First-principles data

transition-state theory on r2SCAN+rVV10 gives the reaction Ru(tmm)(CO)3 → Ru(CO)3* + tmm* (Ru(tmm)(CO)3 = tricarbonyl(trimethylenemethane)ruthenium) at a full inhibitor layer of (dimethylamino)trimethylsilane (bound by SiMe3(NMe2) → SiC5H14N* + ½ H2; 1.9 per nm²) on Cu(110) (clean surface) (1.08 nm² cell, gas at 10 Pa) (remark: not checked against measurements; a surface atom is drawn up, over an unknown barrier; from a constrained structure, not a true saddle; the inhibitors move aside, over an unknown barrier; the top may be a constrained point on the way into the layer; the top may be too high; with estimated vibrations) a log10 of the pre-exponential factor for the reaction from the adsorbed state in s⁻¹ at 250 °C of 12.9. transition-state theory on r2SCAN+rVV10 predicts that the reaction [CH3O]* + Mo(CO)6 → [CH3O]Mo(CO)5* + CO at a full inhibitor layer of trimethoxy(phenyl)silane (bound by SiPh(OMe)3 → SiC8H11O2* + CH3O*; 1.1 per nm²) on pristine (100) surface of TiN (1.78 nm² cell, gas at 10 Pa) (remark: not checked against measurements; an unconfirmed saddle; with estimated vibrations) has a log10 of the rate constant from the adsorbed state in s⁻¹ at 250 °C of -2.4. r2SCAN+rVV10 predicts that the reaction C4H9S* → C4H8 + SH* at a full inhibitor layer of butanethiol (bound by BuSH + OH* → C4H9S* + H2O; 5.5 per nm²) on hydroxylated wurtzite ZnO(0001) (5.6 bridging OH/nm²) (1.44 nm² cell) (remark: the polar slab has an unscreened field) has a Bader charge of the reacting S atom at the transition state of -0.94 e and a Bader charge of the reacting H atom at the transition state of 0.27 e. r2SCAN+rVV10 predicts that bis(ethylcyclopentadienyl)ruthenium adsorbed on a full inhibitor layer of 1,2-ethanedithiol (bound by ethanedithiol + NH2* → C2H5S2* + NH3; 3.4 per nm²) on amorphous Si₃N₄ with surface densities of 4.3 NH₂ and 4.3 NH per nm² (1.16 nm² cell) (remark: crowded by its periodic images; one patch of a glass that a learned potential made; the reference layer relaxed to a lower form; the slab has a lower form) has a shortest hydrogen–sulfur distance, from the molecule to an inhibitor of 2.77 Å, a z-position of the precursor Ru relative to the top heavy atom of the undisturbed layer of 3.0 Å and a Bader charge of the adsorbate of -0.01 e. transition-state theory on optB88-vdW//r2SCAN+rVV10 gives the reaction C2H5O* → C2H4O + H* at a full inhibitor layer of ethanol (bound by EtOH → C2H5O* + ½ H2; 5.9 per nm²) on bare Mo(110) (1.54 nm² cell) (remark: r2SCAN+rVV10 missed its lab check on layers' densities and losses; the initial surface has a lower form; the loss may only thin the layer; with estimated vibrations) a log10 of the net rate per site in s⁻¹ at 150 °C, for this reaction in the absence of competing ones of -1.7, a log10 of the net rate per site in s⁻¹ at 250 °C, for this reaction in the absence of competing ones of 1.8, a log10 of the net rate per site in s⁻¹ at 350 °C, for this reaction in the absence of competing ones of 4.2 and a log10 of the net rate per site in s⁻¹ at 450 °C, for this reaction in the absence of competing ones of 5.9. optB88-vdW//r2SCAN+rVV10 gives the reaction O-H* + Ru(tmm)(CO)3 → O-Ru(CO)3(tmm·H)* (Ru(tmm)(CO)3 = tricarbonyl(trimethylenemethane)ruthenium) at a full inhibitor layer of aniline (bound by aniline + OH* → C6H6N* + H2O; 3.6 per nm²), less one molecule per cell, on (0001) surface of wurtzite CoO bearing 5.7 bridging OH groups per square nanometre, representing cobalt native oxide (1.40 nm² cell) (remark: not checked against measurements; a higher saddle may lie on the way; an unconfirmed saddle; this method nearly closes the oxide's gap) a transition-state energy referenced to the reactants at infinite separation of 0.08 eV, a transition-state energy relative to the adsorbed state of 0.88 eV and an inhibitor-induced shift in transition-state energy (inhibited minus uninhibited surface, each at its best site) of -0.09 eV. rev-vdW-DF2//r2SCAN+rVV10 predicts that the reaction MoOF3* + H2 → MoHOF2* + HF on amorphous Al2O3 with 7.2 OH per nm², carrying the product of O-H* + MoOF4 → O-MoOF3* + HF (1.11 nm² cell) (remark: not checked against measurements; a lower path may exist; one patch of a glass that a learned potential made; the slab has a lower form) has a transition-state energy relative to the adsorbed state of 1.33 eV and a transition-state energy referenced to the reactants at infinite separation of 1.25 eV. transition-state theory on r2SCAN+rVV10 gives RuO4 adsorbed on alpha-cristobalite SiO₂(101) with 4.9 surface OCH₃ sites/nm² (1.63 nm² cell, gas at 10 Pa) (remark: not checked against measurements) a log10 of the equilibrium fractional coverage by the intact molecule at 250 °C, ignoring reactions of -7.3. transition-state theory on optB88-vdW//r2SCAN+rVV10 gives the reaction [C5H7O2]* + HfCpCl3 → Cl* + [C5H7O2]Hf(C5H5)Cl2* (HfCpCl3 = trichloro(cyclopentadienyl)hafnium) at a full inhibitor layer of acetylacetone (enol) (bound by Hacac + OH* → C5H7O2* + H2O; 3.3 per nm²) on amorphous HfO₂ with 6.7 OH per 100 Å² of surface (1.19 nm² cell, gas at 10 Pa) (remark: not checked against measurements; from a constrained structure, not a true saddle; in the adsorbed product the ligand only bridges to the surface; one patch of a glass that a learned potential made; the product can fall back, so it assumes a further step that takes 1 s; the true top may be higher; with estimated vibrations) a log10 of the net rate per site in s⁻¹ at 150 °C, for this reaction in the absence of competing ones of -10.4, a log10 of the net rate per site in s⁻¹ at 250 °C, for this reaction in the absence of competing ones of -11.2 and a log10 of the net rate per site in s⁻¹ at 350 °C, for this reaction in the absence of competing ones of -11.8. RPBE//r2SCAN+rVV10 gives the reaction C5H4N* + H2 → pyridine + H* at a full inhibitor layer of pyridine (bound by pyridine → C5H4N* + H*; 3.8 per nm²) on bare C54 TiSi₂(001) surface (1.57 nm² cell) (remark: r2SCAN+rVV10 missed its lab check on layers' densities and losses; the slab has a lower form) a ΔE_rxn (separated reactants → separated products, surface annealed) of -0.06 eV. transition-state theory on r2SCAN+rVV10 gives the reaction [C4H10O3P]H* + Ru(EtCp)2 → [C4H10O3P]Ru(EtCp)* + EtCpH (Ru(EtCp)2 = bis(ethylcyclopentadienyl)ruthenium) at a full inhibitor layer of butylphosphonic acid (bound by BuPO3H2 + OH* → PC4H10O3* + H2O; 4.5 per nm²) on hydroxylated monoclinic ZrO2(-111), with 4.5 bridging OH per nm² (1.33 nm² cell, gas at 10 Pa) (remark: not checked against measurements; the reference layer relaxed to a lower form; with estimated vibrations) a log10(A_des / s⁻¹) for the gaseous product at 250 °C of 19.1. rev-vdW-DF2//r2SCAN+rVV10 predicts that the reaction [C6H5S]* + HfCl4 → Cl* + [C6H5S]HfCl3* at a full inhibitor layer of benzenethiol (bound by PhSH → C6H5S* + ½ H2; 2.0 per nm²), less one molecule per cell, on W(110) (clean surface) (1.48 nm² cell) (remark: not checked against measurements; a higher saddle may lie on the way) has a transition-state energy referenced to the reactants at infinite separation of -2.04 eV and a transition-state energy relative to the adsorbed state of 0.81 eV. transition-state theory on rev-vdW-DF2//r2SCAN+rVV10 gives tetrakis(dimethylamido)hafnium adsorbed on a full inhibitor layer of aniline (bound by aniline → C6H6N* + ½ H2; 3.4 per nm²), less one molecule per cell, on bare WC(0001) with W termination (0.88 nm² cell, gas at 10 Pa) (remark: not checked against measurements; crowded by its periodic images; the layer has a lower form; with estimated vibrations) a log10 of the equilibrium fractional coverage by the intact molecule at 250 °C, ignoring reactions of -6.2. optB88-vdW//r2SCAN+rVV10 predicts that H2 adsorbed on amorphous TiO2 with 4.1 OH per nm², carrying the product of O-H* + Mo(MeCp)(CO)2(NO) → O-Mo(CO)2(NO)* + MeCpH (1.46 nm² cell) (remark: not checked against measurements; one patch of a glass that a learned potential made) has an energy change on adsorption of the intact molecule (negative if bound) of -0.34 eV. ωB97M-V//r2SCAN+rVV10 gives the reaction Si-H* + B2H6 → Si-B2H5* + H2 on Si0.5Ge0.5(100)-(2×1), with one H on each dimer atom (1.22 nm² cell) (remark: r2SCAN+rVV10 missed its lab check on barriers; an approximate top, which may be no true saddle; one random arrangement of the alloy) a transition-state energy relative to the adsorbed state of 1.92 eV and a transition-state energy referenced to the reactants at infinite separation of 1.65 eV. r2SCAN+rVV10 gives the reaction O-H* + Mo(NtBu)2(NMe2)2 → O-Mo(NtBu)2(NMe2)* + HNMe2 (Mo(NtBu)2(NMe2)2 = bis(tert-butylimido)bis(dimethylamido)molybdenum) on native-oxide model for ruthenium consisting of a disordered RuO₂ layer on Ru(0001) with 3.8 OH per square nanometre (1.57 nm² cell) (remark: this method missed its lab check on barriers; a lower path may exist; includes a change of the surface's moments; one patch of a glass that a learned potential made) a transition-state energy relative to the adsorbed state of 0.75 eV. transition-state theory on r2SCAN+rVV10 predicts that the reaction Ru(EtCp)2 → C14H17Ru* + H* (by C-H scission; Ru(EtCp)2 = bis(ethylcyclopentadienyl)ruthenium) on Ru(101̄0) (clean surface) (0.92 nm² cell, gas at 10 Pa) (remark: this method missed its lab check on sticking probabilities; assumes that the H is carried off; crowded by its periodic images; its electronic state is in doubt; r2SCAN+rVV10's magnetism here may be an artefact; the adsorbed molecule has a nearly broken bond) has a log10 of the net rate per site in s⁻¹ at 150 °C, for this reaction in the absence of competing ones of 4.2, a log10 of the net rate per site in s⁻¹ at 250 °C, for this reaction in the absence of competing ones of 4.1, a log10 of the net rate per site in s⁻¹ at 350 °C, for this reaction in the absence of competing ones of 4.1 and a log10 of the net rate per site in s⁻¹ at 450 °C, for this reaction in the absence of competing ones of 4.1. transition-state theory on rev-vdW-DF2//r2SCAN+rVV10 gives the reaction [C6H6N]* + Ru(EtCp)2 → EtCp* + [C6H6N]Ru(EtCp) (Ru(EtCp)2 = bis(ethylcyclopentadienyl)ruthenium) at a full inhibitor layer of aniline (bound by aniline → C6H6N* + ½ H2; 4.3 per nm²), less one molecule per cell, on bare NiAl(110) (0.92 nm² cell, gas at 10 Pa) (remark: not checked against measurements; a higher saddle may lie on the way; a lower path may exist; crowded by its periodic images; from a constrained structure, not a true saddle; with estimated vibrations) a log10 of the net rate per site in s⁻¹ at 150 °C, for this reaction in the absence of competing ones of -39.2, a log10 of the net rate per site in s⁻¹ at 250 °C, for this reaction in the absence of competing ones of -31.8 and a log10 of the net rate per site in s⁻¹ at 350 °C, for this reaction in the absence of competing ones of -26.7. transition-state theory on r2SCAN+rVV10 predicts that the reaction Ru(tmm)(CO)3 → Ru(tmm)(CO)2* + CO (Ru(tmm)(CO)3 = tricarbonyl(trimethylenemethane)ruthenium) at a full inhibitor layer of butanethiol (bound by BuSH + OH* → C4H9S* + H2O; 4.1 per nm²) on a-MoO₃ surface (4.1 OH nm⁻²) representing the native oxide of molybdenum (1.46 nm² cell, gas at 10 Pa) (remark: not checked against measurements; an unconfirmed saddle; one patch of a glass that a learned potential made; the separated products may be too high; with estimated vibrations) has a log10 of the net rate per site in s⁻¹ at 150 °C, for this reaction in the absence of competing ones of -24.4, a log10 of the net rate per site in s⁻¹ at 250 °C, for this reaction in the absence of competing ones of -19.7 and a log10 of the net rate per site in s⁻¹ at 350 °C, for this reaction in the absence of competing ones of -16.4. transition-state theory on rev-vdW-DF2//r2SCAN+rVV10 (no better than guessing on published processes) gives the initial uptake of bis(acetylacetonato)dioxomolybdenum with no inhibitor on bare Cu(111) surface versus an amorphous Si₃N₄ surface with 4.3 NH₂ per nm² and 4.3 NH per nm² (precursor at 10 Pa) (remark: this method missed its lab check on sticking probabilities; first steps on ideal surfaces, not a film's selectivity; one patch of a glass that a learned potential made; the limits are for a further step that takes 1 s or no time; the slab has a lower form; this approach missed its lab check on selectivity; uptake on Cu(111) may be too high; uptake on Si3N4 may be too low) a minimum log10 ratio of the uptake rate on Cu(111) to that on Si₃N₄ at 150 °C of 1.4 and an upper bound for the uptake rate on Cu(111) relative to that on Si₃N₄, as log10, at 150 °C of 3.0. r2SCAN+rVV10 predicts that the reaction MoCl5 → MoCl4* + Cl* at a full inhibitor layer of pyridine (bound by pyridine → C5H4N* + ½ H2; 5.2 per nm²) on bare cubic TaN(100), distorted (1.54 nm² cell) (remark: not checked against measurements; from a constrained structure, not a true saddle; its electronic state is in doubt; the ideal slab's distortion is peculiar to this cell; the reference layer relaxed to a lower form) has a transition-state energy referenced to the reactants at infinite separation of -1.34 eV and an inhibitor-induced shift in transition-state energy (inhibited minus uninhibited surface, each at its best site) of 6.05 eV. transition-state theory on r2SCAN+rVV10 gives the reaction MoOCl(μ-O)* + H2 → MoHCl(OH)(μ-O)* on Si(100)-(2×1), with one H on each dimer atom, carrying the product of Si-H* + MoO2Cl2 → Si-MoO2Cl* + HCl (with one of its O inserted into a bond of the surface) (1.18 nm² cell, gas at 10 Pa) (remark: not checked against measurements; a barrierless path may exist; a spin crossing wasn't calculated; a structure isn't fully relaxed; its electronic state is in doubt; the path runs on past a lower product; the path was followed in a higher electronic state; the precursor's own reaction is doubtful; the product can fall back, so it assumes a further step that takes 1 s) a log10 of the net rate per site in s⁻¹ at 150 °C, for this reaction in the absence of competing ones of -8.6, a log10 of the net rate per site in s⁻¹ at 250 °C, for this reaction in the absence of competing ones of -7.8, a log10 of the net rate per site in s⁻¹ at 350 °C, for this reaction in the absence of competing ones of -8.1 and a log10 of the net rate per site in s⁻¹ at 450 °C, for this reaction in the absence of competing ones of -8.3. transition-state theory on r2SCAN+rVV10 predicts that bis(ethylcyclopentadienyl)ruthenium adsorbed on hexagonal La₂O₃(0001) surface with a hydroxyl density of 10.0 OH/nm² (1.20 nm² cell) (remark: not checked against measurements; the slab has a lower form; the surface has many forms, and lower ones may exist) has an Arrhenius activation energy Ea,des for desorption of the intact molecule, T = 250 °C of 0.89 eV, a base-10 logarithm of the Arrhenius A factor for non-dissociative desorption in s⁻¹ at 250 °C of 17.7, a log10 of the first-order rate constant for molecular desorption in s⁻¹ at 150 °C of 7.1, a log10 of the first-order rate constant for molecular desorption in s⁻¹ at 250 °C of 9.2, a log10 of the first-order rate constant for molecular desorption in s⁻¹ at 350 °C of 10.5 and a log10 of the first-order rate constant for molecular desorption in s⁻¹ at 450 °C of 11.5.